Computed values

hexagonal SrGaSn (P63/mmc), holes
functional: r2SCAN with spin–orbit coupling
remark: The undoped crystal's own electrons and holes change the coefficient by 10 μV/K or more up to 10²¹ per cm³ at 300 K, up to 10²¹ at 600 K and up to 10²¹ at 900 K, and the second set's often at heavier doping and lower temperature too. Those values, of which some even have their sign reversed, hang on the overlap, and on giving electrons and holes the same relaxation time. r2SCAN can close a real gap. HSE06 gives these bands no gap
S at carrier concentration 1e+18 cm⁻³ and T = 300 K: -10 uV/K
S at carrier concentration 1e+19 cm⁻³ and T = 300 K: -10 uV/K
S at carrier concentration 1e+20 cm⁻³ and T = 300 K: -10 uV/K
S at carrier concentration 1e+21 cm⁻³ and T = 300 K: 0 uV/K

orthorhombic CaGa2S4 (Fddd)
functional: r2SCAN meta-GGA
average phonon frequency of the Ca atoms: 139 1/cm
average phonon frequency of the Ga atoms: 186 1/cm
average phonon frequency of the S atoms: 252 1/cm